DFT results

compound	symmetry	method	result	observed
Co3Ni3Ir	P63/m	DFT (r2SCAN)	E$_{form}$ 0.01 eV atom⁻¹	-
NiSeTe	P3m1	r2SCAN+rVV10	stiffness matrix element C$_{11}$ 158 GPa; stiffness matrix element C$_{12}$ 53.9 GPa; stiffness matrix element C$_{13}$ 33.4 GPa; stiffness matrix element C$_{33}$ 60.1 GPa; stiffness matrix element C$_{44}$ 15.6 GPa; stiffness matrix element C$_{14}$ -10.5 GPa	-
C$_{7}$H$_{11}$NOS	P$\bar{1}$	r2SCAN+rVV10	E$_{form}$ -0.23 eV atom⁻¹	-
C8H8DyNO9	P-1	r2SCAN+rVV10	E$_{form}$ -1.07 eV atom⁻¹	-
Li2SnVBr6	R3	hybrid DFT (HSE06)	theoretical VBM–CBM gap 3.52 eV	-
trigonal PbInNpCl6	P-31c	r2SCAN+U	neptunium site moment 3.71 Bohr magnetons	-
TaOCl2	C2/m	r2SCAN+rVV10	E$_{form}$ -2.16 eV atom⁻¹	TaOCl2 (phase not stated): formation enthalpy = -188 kcal/mol (298 K)
Cr3Pd12Al	P4/mmm	DFT (r2SCAN)	E$_{form}$ -0.27 eV atom⁻¹	-